Simulation summary

L10 iron palladium by r2SCAN meta-GGA → E$_f$ -0.12 eV/atom
ZnSb$_2$F$_8$ (C2/m, #12) by the Bethe-Salpeter equation (on r2SCAN's bands) → total oscillator strength density of the lowest-lying bright exciton 3.50 per nm³, E(S$_1$) − E(T$_1$) 876.3 meV, f$_{osc}$ (first bright exciton, optimal polarization) 10.5 per nm³, E$_b$^BSE (lowest singlet exciton) 1.233 eV, energy offset ΔE of the lowest optically bright exciton from the lowest singlet state 243 meV, splitting between the lowest singlet and the first non-dark singlet 243 meV
K2Na2Se3S3 (P21) by r2SCAN+rVV10 (remark: without LO-TO splitting) → highest phonon wavenumber at q = 0 (without LO–TO splitting) 380 cm⁻¹
Li2CdZnP2 (P-4m2) by at 0 K, r2SCAN → largest clamped electro-optic coefficient 6.09 pm/V, maximum n³r (clamped) 165.4 pm/V, maximum clamped electro-optic figure of merit n³r/ε (ε along the field) 10.49 pm/V
Li$_2$LaSbTe$_4$ (C2, #5) by r2SCAN meta-GGA → magnetic moment per atom 0.00 μB/atom
BaBi$_2$O$_4$ (C2/m, #12) by r2SCAN meta-GGA → m$_e$* 1.51 mₑ
BaZn$_2$Si$_2$ (I4/mmm, #139) by DFT (PBEsol) → volume 19.7 Å3/atom
normal spinel magnesium orthostannate by r2SCAN meta-GGA → ρ$_{calc}$ 4.88 g/cm³, ΔE vs. competing phases 37 meV per atom, cohesive energy of the solid 5.05 eV/atom [lab value: density = 4.74 g/cm³]
Ga$_2$(HPO$_3$)$_3$·4H$_2$O (P2$_1$, #4) by r2SCAN meta-GGA → ρ$_{calc}$ 2.57 g/cm³, ΔE vs. competing phases 3 meV per atom, cohesive energy of the solid 4.22 eV/atom
LuInGa2O6 (P-1) by r2SCAN meta-GGA → m$_e$* 0.30 mₑ
NaSn2N3 (Cmc21) by r2SCAN+rVV10 → m*$_{DOS}$,e 0.19 mₑ, smallest principal value of the conduction-band effective mass tensor 0.16 mₑ, electron effective mass in the heaviest direction 0.22 mₑ, energy of the next band above the CBM at the same k-point, relative to the CBM 2.70 eV, valence-band DOS effective mass 3.67 mₑ, m$_h$* along the lightest direction 0.88 mₑ
NaCl-type scandium monoxide by r2SCAN, from the optical spectrum → ħω_p (Drude) 7.74 eV
LaZnSn (P-6m2) by r2SCAN meta-GGA → electron-phonon resistivity at 300 K 113.2 micro-ohm cm
ZnSnSe$_2$ (R3m, #160) by r2SCAN+rVV10 → E$_f$ -0.55 eV/atom
Pb$_2$SnF$_6$ (Cmcm, #63) by HSE06 hybrid DFT → calculated E$_g$^dir 4.63 eV, calculated electronic band gap E$_g$ with SOC included 4.24 eV
thallium fluoride (Cmcm, #63) by r2SCAN+rVV10 → ρ$_{calc}$ 9.04 g/cm³, ΔE vs. competing phases 22 meV per atom, cohesive energy of the solid 3.49 eV/atom [lab value: TlF (Pbcm): cohesive energy = 582 kJ/mol (heats of formation); TlF (α): density = 8.36 g/cm³]
hexagonal CsScH₃ (P6₃/mmc, no. 194) by r2SCAN+rVV10 → E$_f$ -0.35 eV/atom
LiLaSb2 (P4/nmm) by r2SCAN+rVV10 → ρ$_{calc}$ 6.10 g/cm³, ΔE vs. competing phases -30 meV per atom, cohesive energy of the solid 3.92 eV/atom, density of states at the Fermi energy 0.20 per eV per atom
HfH (R-3m) by DFT (PBEsol) → calculated VBM–CBM gap 0.00 eV
CsBr3 (Pnma), no spin by r2SCAN+rVV10 → shear modulus μ 3.9 GPa, elastic modulus (E) 10.6 GPa
SrNiSb (I41md) by r2SCAN meta-GGA → volume 24.9 Å3/atom
Li$_2$ZnGe$_3$ (Pna2$_1$, #33) by r2SCAN meta-GGA → width of the energy window where the principal components of Re ε differ in sign 0.00 eV, CIELAB chroma C*$_{ab}$ 2, CIE L* 79, a* -1, b* (yellowness/blueness) -2, planar-surface α$_s$ 48 %
TiTaS$_2$ (P-6m2, #187) by r2SCAN meta-GGA → ρ$_{calc}$ 8.08 g/cm³, ΔE vs. competing phases 102 meV per atom, cohesive energy of the solid 5.90 eV/atom, density of states at the Fermi energy 0.55 per eV per atom
Lu$_4$S$_5$ (I4/m, #87), wavelength: 633, thickness: 200 by PBEsol, from the optical spectrum → ħω_p (Drude) 4.48 eV